{"compound": "Ga3PAs2", "space_group": "P3m1", "method": "HSE06@PBE", "calculated bandgap [eV]": 1.45}
{"compound": "Ba2SnTiO6", "space_group": "P4mm", "system": "+4.5% shear strain between [001] and [100]", "method": "r2SCAN", "remark": "doubtful", "hole effective mass (harmonic mean over directions) [m₀]": 1.168}